DFT results

* amorphous-phase In2O3, reaction In-O + H2O → In-OH + H-O of one molecule with one In-O bond, at one 2.23 Å bond picked as typical, with the attacked In bonded to 6 O, and the leaving O to 4 In at angles of 101°, 103° and 114° to the bond, with the molecule beside it, before it reacts: r2SCAN+rVV10 (remark: a learned potential made the glass; other bonds change too) In–O distance (attacked atom to leaving atom) 2.18 Å, d(In–O) between the attacked atom and the O from the molecule 2.96 Å, O(molecule)–H(transferred) distance 1.00 Å, separation between the departing oxygen and the hydrogen being transferred 1.61 Å